formula & symmetry & system & functional & result \\
\hline
LuScB2O6 & R-3 & - & DFT-r2SCAN & mean atomic volume 10.6 Å³ per atom \\
SF6 & Im-3m & pressurized to 6 GPa & evGW0@r²SCAN & computed VBM–CBM gap 13.53 eV \\
Cd3Zn3Se5Te & P3m1 & +1.6% biaxial strain in the (0001) plane & DFT-HSE06 & mean atomic volume 27.6 Å³ per atom \\
Ca3CdNb2O9 & P-3m1 & - & DFT-HSE06 & CBM effective mass 0.73 m_0 \\